trigonal HoLu2N3 (P-3m1) by HSE06 (remark: 4f levels left out) -> calculated band gap 0.9 eV
tetragonal Ba3NiO5 (I4/mcm) by r2SCAN+U -> log moment slope with log volume 0.07, hydrostatic bulk modulus 78.6 GPa
Cs2TiI5 (I4mm) by r2SCAN+U+rVV10 shifted to the HSE06 gap -> calculated onset above band gap 0.60 eV, onset of direct absorption at 10 per μm 3.54 eV, direct absorption at 589 nm 0.00 per μm, efficiency of an ideal solar cell 0.5 μm thick by direct absorption 2.9 %
monoclinic LiSrIBr2 (P21/m) by HSE06 -> calculated band gap 5.2 eV
L12 LaPd3 (Pm-3m) by r2SCAN (remark: metallic, and in good metals electrons carry most of the heat) -> electronic thermal conductivity by Wiedemann Franz at 300 K 93 W/(m K), bulk over shear modulus 2.53, longitudinal sound speed 4.20 km/s, transverse sound speed 2.14 km/s, mean sound speed 2.40 km/s, Debye temperature 269 K, minimum lattice thermal conductivity 0.67 W/(m K)
triclinic VBr3 (P-1) by r2SCAN+U+rVV10 -> hole mass within layers 2.1 m_e, hole density of states mass 2.4 m_e, effective density of valence states at 300 K 9.2e+19 per cm³, distance to the next valence band of its spin 0.19 eV, distance to the valence top of the other spin 0.67 eV
tetragonal Ba2Pt3AuSb4 (P-4m2) by r2SCAN+rVV10 -> interband ε2 (0.5 eV) 44, interband ε2 (0.75 eV) 30, interband ε2 (1 eV) 25, interband ε2 (1.25 eV) 22, interband ε2 (1.5 eV) 16, interband ε2 (2 eV) 12
orthorhombic RbTlBe2F6 (Imma) by r2SCAN shifted to the HSE06 gap -> onset of direct absorption at 1 per μm 5.45 eV, calculated onset above band gap 0.00 eV, onset of direct absorption at 10 per μm 5.56 eV, direct absorption at 589 nm 0.00 per μm, efficiency of an ideal solar cell 0.5 μm thick by direct absorption 0.0 %
Ba7In13 (P-3m1) by r2SCAN (remark: metallic, and in good metals electrons carry most of the heat) -> bulk over shear modulus 1.58, longitudinal sound speed 3.21 km/s, transverse sound speed 1.88 km/s, mean sound speed 2.09 km/s, Debye temperature 195 K, minimum lattice thermal conductivity 0.38 W/(m K)
orthorhombic Ca2FeN2 (Pnma) by HSE06 -> calculated least direct gap 1.86 eV
orthorhombic CaBi2O4 (Imma) by r2SCAN -> field gradient Vzz (Ca) -0.71 ×10²¹ V/m², field gradient's asymmetry (Ca) 0.79, quadrupole coupling size (Ca) 0.702 MHz, highest NQR line (Ca) 0.140 MHz
orthorhombic MgNiRhO4 (Imma) by HSE06 -> calculated least direct gap 0.09 eV
trigonal SrInAlF6 (P312) by r2SCAN -> electrons per atom (filled shells, In 5s) 1.9, band centre from the valence band top (filled shells, In 5s) -0.88 eV, electrons per atom (filled shells, In 5p) 0.3, band centre from the valence band top (filled shells, In 5p) -3.96 eV, electrons per atom (filled shells, Al 3p) 0.5, band centre from the valence band top (filled shells, Al 3p) -4.88 eV
tetragonal Ti5VSb2 (P-4m2) by r2SCAN -> quadrupole coupling size (Sb) 41.1 MHz, highest NQR line (Sb) 12.2 MHz
tetragonal MgPd4Au4 (I4/mmm) by r2SCAN -> elastic constant (C11) 238 GPa, elastic constant (C12) 101 GPa, elastic constant (C13) 134 GPa, elastic constant (C33) 192 GPa, elastic constant (C44) 60.3 GPa, elastic constant (C66) 30.3 GPa
tetragonal NpRu2Si2 (I4/mmm) by r2SCAN -> permittivity at 633 nm (ε1) 5.9, permittivity at 633 nm (ε2) 18